Computed values

GGA-PBEsol run on Mg3PbSe4 in I-42m (remark: doubtful: two programs disagree under PBEsol) finished: orientationally averaged effective hole mass (harmonic average) = 0.789 m₀
GGA-PBEsol run on Hf2N2Te in Immm (remark: doubtful: two programs disagree under PBEsol) finished: orientationally averaged effective hole mass (harmonic average) = 0.652 m₀
OFR2 run on Sr2CdO3 in Imm2 (remark: doubtful) finished: orientationally averaged effective hole mass (harmonic average) = 1.325 m₀
r²SCAN run on CsNaLiSb in R3m (remark: doubtful) finished: orientationally averaged effective hole mass (harmonic average) = 0.557 m₀
r2SCAN+rVV10 run on kesterite Cu2CdGeS4 in I-4 finished: orientationally averaged effective hole mass (harmonic average) = 0.353 m₀
r²SCAN run on La2Se2HF in P-6m2 finished: orientationally averaged effective hole mass (harmonic average) = 1.012 m₀
GGA-PBEsol run on Ba2Nb2O7 in C2/m finished: orientationally averaged effective hole mass (harmonic average) = 2.568 m₀, VRH shear modulus G = 15.48 GPa, Hill-averaged Young's modulus = 42.43 GPa, isotropic Poisson ratio (VRH) = 0.370, isotropic aggregate VP = 4.166 km/s
r²SCAN run on Fr2MoOBr5 in I4mm finished: orientationally averaged effective hole mass (harmonic average) = 2.623 m₀, max. atomic spin moment ms = 0.474 μ_B